gaseous W(CO)5(N2), name: pentacarbonyl(dinitrogen)tungsten / ωB97X-D3(BJ) / largest angle subtended at W by C and N: 180 deg
gaseous W(CO)5(NCMe)⁺, doublet, cation of: (acetonitrile)pentacarbonyltungsten / ωB97X-D3(BJ) / largest angle subtended at W by C and N: 180 deg
gaseous W(CO)3(NH3), name: amminetricarbonyltungsten / ωB97X-D3(BJ) / largest angle subtended at W by C and N: 157 deg
gaseous W(CO)3(NH3)⁺, doublet, cation of: amminetricarbonyltungsten / ωB97X-D3(BJ) / largest angle subtended at W by C and N: 167 deg
gaseous W(CO)4(N2)⁺, doublet, cation of: tetracarbonyl(dinitrogen)tungsten / ωB97X-D3(BJ) / largest angle subtended at W by C and N: 176 deg
gaseous W(CO)5(NH3)⁺, doublet, cation of: amminepentacarbonyltungsten / ωB97X-D3(BJ) / largest angle subtended at W by C and N: 179 deg